formula & case & theory & remark & ground-state Bader charge of Zr [e] & Zr Bader charge (core-hole state, incl. hole charge) [e] \\
\hline
hydroxylated ($\bar{1}$11) surface of monoclinic ZrO$_{2}$ with 4.5 bridging OH groups per nm² & surface Zr atom (bonded to 6 O; 1.3 Å below the adsorbate-free surface's top heavy atom) beside the adsorbed product of the step OH* + aniline → NHPh* + H2O, adsorbate coverage of 0.75 per nm² & r2SCAN on r2SCAN+rVV10 geometries & the product may have lower forms & 2.65 & 2.67 \\